First-principles data

With PBEsol, we obtain for Ca<sub>3</sub>MgNb<sub>2</sub>N<sub>6</sub> [P1] a static dielectric constant of 21.6.
Experiment gives TiO2 (rutile, P42/mnm) a static permittivity of 85 (ceramic). With PBEsol, we obtain for TiO<sub>2</sub> [P6<sub>2</sub>22] a static dielectric constant of 8.1.
Calculations on Zr<sub>4</sub>Rh<sub>4</sub>Sb<sub>3</sub>As [P-43m] with PBEsol (remark: doubtful) yield a static dielectric constant of 22.8.
Calculations on MgHgSi<sub>2</sub>P<sub>4</sub> [I-4] with PBEsol yield a static dielectric constant of 13.9.
With PBEsol, we obtain for Sr<sub>2</sub>Ca<sub>2</sub>MgCdP<sub>4</sub> [Cm] (remark: doubtful) a static dielectric constant of 17.1.
Calculations on PtSiS [Pca2<sub>1</sub>] with PBEsol yield a static dielectric constant of 19.5.
With PBEsol, we obtain for Na<sub>3</sub>LiO<sub>4</sub> [Cm] a static dielectric constant of 6.1.
Calculations on BeZnS<sub>2</sub> [Cm] with PBEsol yield a static dielectric constant of 8.3.
With PBEsol, we obtain for Sr<sub>2</sub>TaNbN<sub>2</sub>O<sub>4</sub> [I4] (remark: doubtful) a static dielectric constant of 47.7.
Calculations on Ca<sub>3</sub>MgC<sub>6</sub> [Pm] with PBEsol yield a static dielectric constant of 12.3.
With PBEsol, we obtain for FrRbK<sub>2</sub>Br<sub>4</sub> [P2/m] a static dielectric constant of 5.8.
With PBEsol, we obtain for BeCu<sub>2</sub>Cl<sub>4</sub> [I-42m] a static dielectric constant of 5.7.
With PBEsol, we obtain for Na<sub>2</sub>ScSbSe<sub>2</sub>S<sub>2</sub> [P2/m] a static dielectric constant of 33.2.
With PBEsol, we obtain for AuBS<sub>2</sub> [P2<sub>1</sub>] (remark: doubtful) a static dielectric constant of 14.1.
With PBEsol, we obtain for Li3Al2GaO6 [C2/m] a static dielectric constant of 12.8.
With PBEsol, we obtain for CsLiTeBr6 [P312] a static dielectric constant of 8.6.
With PBEsol, we obtain for CsKLi2Cd2O4 [Cm] a static dielectric constant of 11.1.
Calculations on GaAl<sub>3</sub>BAs<sub>5</sub> [Imm2] with PBEsol (remark: doubtful) yield a static dielectric constant of 13.3.
With PBEsol, we obtain for Al6AsN5 [P31m] a static dielectric constant of 11.5.
With PBEsol, we obtain for Tl<sub>2</sub>GeF<sub>6</sub> [Fm-3m] a static dielectric constant of 16.5.
Calculations on Sr<sub>4</sub>PoS<sub>3</sub> [Pm-3m] with r2SCAN yield a static dielectric constant of 14.7.
With PBEsol, we obtain for Mg<sub>2</sub>Hg<sub>2</sub>SeS<sub>3</sub> [Pm] (remark: doubtful) a static dielectric constant of 12.5.
With PBEsol, we obtain for Zn<sub>4</sub>Si<sub>3</sub>GeO<sub>12</sub> [P-1] a static dielectric constant of 22.3.
With SOGGA, we obtain for RbMgAgTe<sub>2</sub> [I-4m2] a static dielectric constant of 11.3.
Calculations on Rb<sub>2</sub>LiAs [Cmcm] with PBEsol (remark: doubtful) yield a static dielectric constant of 12.8.
With PBEsol, we obtain for Ra<sub>2</sub>LuSbO<sub>6</sub> [Fm-3m] a static dielectric constant of 20.1.
Calculations on K<sub>3</sub>YCl<sub>6</sub> [R-3] with PBEsol yield a static dielectric constant of 6.0.
With r2SCAN, we obtain for Y<sub>3</sub>In<sub>3</sub>SeS<sub>5</sub> [Cm] (remark: doubtful: this method may have relaxed the cell to another structure than the given one) a static dielectric constant of 21.0.
With r2SCAN+D3(BJ)-ATM, we obtain for BeCu<sub>2</sub>SiTe<sub>4</sub> [I-42m] (remark: doubtful) a static dielectric constant of 11.9.
With PBEsol, we obtain for SnSi5N8 [F-43m] a static dielectric constant of 13.7.
With PBEsol, we obtain for CsSrBi [P4/nmm] (remark: doubtful) a static dielectric constant of 12.6.
With SOGGA, we obtain for LaYbSe<sub>2</sub>S [Cmc2<sub>1</sub>] (remark: doubtful) a static dielectric constant of 19.9.